First-principles data

[r2SCAN meta-GGA] CoAu3Al6 (space group P3m1): states at Fermi level with spin-orbit coupling = 0.18 per eV per atom
[r2SCAN meta-GGA] La8Nb7O22 (space group Ccc2): density = 7.10 g/cm³
[r2SCAN meta-GGA] Y3IrPt2Sn3 (space group P-62m): states at Fermi level with spin-orbit coupling = 0.42 per eV per atom
[r2SCAN+U+rVV10] K3Mn2I2Cl5 (space group I4/mmm): electrons per atom (filled shells, Cl 3p) = 5.7, band centre from the valence band top (filled shells, Cl 3p) = -2.50 eV
[r2SCAN meta-GGA] Zr2CoIrAs2 (space group Pm): volume = 17.8 Å³ per atom
[r2SCAN meta-GGA] Ca2Ni2Ag (space group Immm): plasma frequency = 4.00 eV, rms Fermi velocity = 5.51 ×10⁵ m/s, resistivity times mean free path = 17.5 ×10⁻¹⁶ Ω m², lowest plasma frequency = 3.67 eV, highest plasma frequency = 4.53 eV, resistivity times mean free path along best axis = 14.2 ×10⁻¹⁶ Ω m²
[r2SCAN+rVV10] NbTe2I2 (space group C2/m): mean Bader basin volume (Nb) = 15.1 Å³, mean Bader basin volume (Te) = 35.1 Å³, mean Bader basin volume (I) = 40.0 Å³
[r2SCAN meta-GGA] FeCu2Al3 (space group P4/mmm): nearest neighbours (Fe–Al) = 2.45 Å, nearest neighbours (Cu–Al) = 2.56 Å
[r2SCAN meta-GGA] Sc5Mg2Cu2Ag (space group P4/mbm): width of hyperbolic range = 0.00 eV, mean interband ε2 from 800 to 2500 nm = 31
[r2SCAN+rVV10] Rb(NH3)2Cl (space group Ibam): electrons per atom (filled shells, Cl 3p) = 5.7, band centre from the valence band top (filled shells, Cl 3p) = -0.88 eV
[r2SCAN meta-GGA] Sc3CoSi3 (space group C2/m): field gradient Vzz (Co) = 4.26 ×10²¹ V/m², field gradient's asymmetry (Co) = 0.83, quadrupole coupling size (Co) = 43.3 MHz, highest NQR line (Co) = 8.59 MHz
[r2SCAN+rVV10] C13H17NOS (space group P-1): energy above hull = 155 meV/atom, cohesive energy = 4.68 eV/atom, density = 1.33 g/cm³
[r2SCAN+U] NaCeSnCl6 (space group P-31c): energy above hull = 58 meV/atom, density = 3.09 g/cm³
[r2SCAN+rVV10 shifted to the HSE06 gap] CsRb2Sb2Br9 (space group P-3m1): refractive index at 589 nm (across c) = 2.44, refractive index at 589 nm (along c) = 2.47
[r2SCAN meta-GGA] In2GaSn3 (space group Cmmm): absorption of a small sphere in water (400 to 700 nm) = 3.5 μm²/μm³, absorption of a small sphere in water (700 to 1350 nm) = 1.0 μm²/μm³
[r2SCAN meta-GGA] MgZr2Ga (space group P4/mmm): interband ε2 (0.5 eV) = 67, interband ε2 (0.75 eV) = 40, interband ε2 (1 eV) = 24, interband ε2 (1.25 eV) = 19, interband ε2 (1.5 eV) = 18, interband ε2 (2 eV) = 16
[r2SCAN+rVV10] C15H13FO2 (space group P-1): electrons per atom (filled shells, C 2p) = 2.8, band centre from the valence band top (filled shells, C 2p) = -4.53 eV, electrons per atom (filled shells, H 1s) = 0.7, band centre from the valence band top (filled shells, H 1s) = -5.49 eV, electrons per atom (filled shells, O 2p) = 4.7, band centre from the valence band top (filled shells, O 2p) = -3.44 eV
[r2SCAN meta-GGA] ZrVFe (space group Amm2): volume = 15.8 Å³ per atom
[r2SCAN+rVV10] Fr2NaPuAt6 (space group Fm-3m): formation energy = -1.32 eV per atom
[r2SCAN meta-GGA] MgBeSe2 (space group I-42d): gap slope with pressure = -41.7 meV/GPa, computed gap slope with log volume = 2.59 eV, computed least direct gap slope with log volume = 2.59 eV, hydrostatic bulk modulus = 62.3 GPa
[r2SCAN+U] NiSb3(PO4)6 (space group R3): elastic constant (C11) = 135 GPa, elastic constant (C12) = 24.5 GPa, elastic constant (C13) = 53.2 GPa, elastic constant (C33) = 120 GPa, elastic constant (C44) = 53.7 GPa, elastic constant (C14) = -6.1 GPa
[r2SCAN meta-GGA] CaMg6ZnO8 (space group P4/mmm): electrons per atom (filled shells, Zn 3d) = 9.9, band centre from the valence band top (filled shells, Zn 3d) = -4.64 eV, electrons per atom (filled shells, O 2p) = 5.5, band centre from the valence band top (filled shells, O 2p) = -2.67 eV
[r2SCAN+U+rVV10] TlCdMnCl5 (space group C2/c): formation energy = -1.37 eV per atom
[r2SCAN meta-GGA] La5Au2Sn (space group I4/mcm): electrons per atom (filled shells, Sn 5s) = 1.4, band centre from the Fermi level (filled shells, Sn 5s) = -7.13 eV, electrons per atom (filled shells, Sn 5p) = 3.0, band centre from the Fermi level (filled shells, Sn 5p) = -1.78 eV